Calculated properties

| crystal | space group | functional | result |
|---|---|---|---|
| FLuS | #166 | r²SCAN | Raman shift Δν̃ of the most intense peak 221 1/cm; integrated intensity of the strongest Raman line as a percentage of the total 81; absolute Raman efficiency of the dominant peak 280 ×10⁻⁹ per cm per sr; sum of the scattering efficiencies of all Raman lines 340 ×10⁻⁹ per cm per sr; mean optical dielectric constant 4.60 |
| CaF5Pt | #15 | r²SCAN and HSE06 | ε∞ 2.72; ionic dielectric constant 3.22; n 1.65; birefringence Δn 0.341; sub-gap reflectivity R 0.060; clamped-ion polarisability 9.68 Å³ per formula unit |
| Mo3Ni2O8 | #186 | r²SCAN+U and HSE06 | elastic stiffness constant C11 365 GPa; elastic stiffness constant C12 143 GPa; elastic stiffness constant C13 120 GPa; elastic stiffness constant C33 262 GPa; elastic stiffness constant C44 29.1 GPa |
| Sc4Zr3O12 | P-1 | r²SCAN | constant-volume specific heat (Cv, 298 K) 0.558 kJ/(kg K) |